DFT results

The (001) surface of Ta8Pt (Fmmm) (20.5 Å film) was studied in r2SCAN meta-GGA, where its mean NN distance equals 2.782 Å, its slab thickness between the outermost nuclei equals 18.21 Å and its minimum distance between any two atoms equals 2.745 Å.